DFT results

GeNiPd [No. 129] (+0.75% (110) biaxial strain) was studied in r2SCAN+rVV10, where its DOS within ~0.2 eV of E_F equals 0.165 states/eV per atom.